Computed values

Crystal & Symmetry & Functional & ρ × λ parallel to the c axis [10⁻¹⁶ Ω m²] \\
\hline
RuNi & P3m1 & DFT-PBE & 8.357 \\